Computed values

Hf2CrN in R-3m / GGA-PBEsol / magnetic moment 0.35 μB/atom